First-principles data

| crystal | space group | method | photovoltaic efficiency η in sunlight [%] | fill factor (FF) under sunlight [%] | Jsc/Pin under sunlight [mA/W] | Voc under sunlight [V] |
|---|---|---|---|---|---|---|
| Ge4SiS6 | Cc | a photovoltaic cell's simulation (drift-diffusion, with HSE06's gap and AMSET on r²SCAN's bands) | 8.4 | 80 | 78 | 1.35 |